Computed values

Compound & Symmetry & System & Theory & Remark & me* [m_e] \\
\hline
InAlSe2 & No. 122 & 2 GPa & HSE & - & 0.30 \\
C16H4Cl4N4 & No. 2 & +1% (010) biaxial strain & HSE06+D3(BJ) & - & 5.13 \\
CaHfN2 & No. 59 & - & HLE17 & doubtful & 0.42 \\
BaCrO4 & No. 88 & 10 GPa & r²SCAN & - & 3.43 \\
KBa2BiO5 & No. 71 & (010) biaxial strain, ε∥ = -1.5%, ε⊥ = 0 & DFT-LDA & - & 0.64 \\
InScZnO4 & No. 160 & -2% (0001) biaxial strain & optB86b-vdW & - & 0.27 \\
He & No. 229 & 2 GPa & rVV10 & - & 1.00 \\
CH3F2NOS & P-1 & at 0.5 GPa & rVV10 & - & 1.27 \\
C14H8O2 & No. 14 & 1 GPa & HSE06+D3 & - & 2.51 \\
Sr2SH2 & No. 164 & - & TPSS & - & 0.61 \\
CuAg3Hg2Si2S8 & No. 1 & 1.5 GPa & AM05 & - & 0.19 \\
CuGe2O5 & No. 2 & - & AK13 & - & 1.91 \\
Cs2SnPbSe6 & No. 1 & +1% (001) biaxial strain & r²SCAN & doubtful & 0.60 \\
La3CuPbSe7 & No. 173 & - & r²SCAN & - & 0.45 \\
skippenite (Bi2Se2Te) & No. 166 & +4.5% (11-20) biaxial strain & rev-vdW-DF2 & - & 0.13 \\
montroydite (HgO) & No. 62 & - & rev-vdW-DF2 & - & 1.10 \\
Rb2GeBr3Cl2I & No. 1 & - & DFT-LDA & - & 0.93 \\
C14H24Si2 & C2/m & at 0.5 GPa & HISS & doubtful & 2.22 \\
C2H6Cl5SeTa & No. 36 & 2 GPa & r²SCAN+D3(BJ) & doubtful & 3.68 \\
TiSHBr & No. 160 & at the lattice parameters of TiSHCl & r²SCAN+D3(BJ) & - & 1.14 \\
Cd3Zn3Se5Te & No. 156 & +0.8% (0001) biaxial strain & HSE & - & 0.12 \\
HfPt2Se5Te & Cm & - & BEEF-vdW & doubtful & 0.58 \\
C10H22Cl4Se2Sn & No. 15 & 2 GPa & TM & - & 3.23 \\
Al5GaN5As & No. 1 & -1.2% (001) biaxial strain & GGA-PBEsol & - & 0.24 \\